First-principles data

Crystal, Space group, System, Theory, Remark, Result
α-aluminum(III) oxide, #167, "Zn_Al center, charge 0, spin 1/2, about C1 symmetry, nucleus: Al with 6 O at 1.85 to 1.96 Å, 1.89 Å from the atom with the most spin", r2SCAN on HSE06 geometries, "the sign means little, as η is near 1", aluminum-27 nuclear quadrupole coupling eQV_zz/h -1.83 MHz
wurtzite aluminium nitride, -, "C_i center, charge 0, spin 1, about Cs symmetry, nucleus: Al with 3 N at 1.86 to 1.87 Å and 1 C at 1.91 Å, 1.91 Å from the atom with the most spin, mean of 2 alike", hybrid DFT (HSE06), the ground state is unsure, aluminum-27 nuclear quadrupole coupling eQV_zz/h 5.51 MHz; asymmetry of the EFG tensor 0.12; Voronoi spin population of the atom 0.082 electrons; spin-up minus spin-down s occupation in the atom's PAW sphere 0.018 electrons; PAW-sphere p spin population of the atom 0.035 electrons; d-orbital spin population in the atom's PAW sphere 0.017 electrons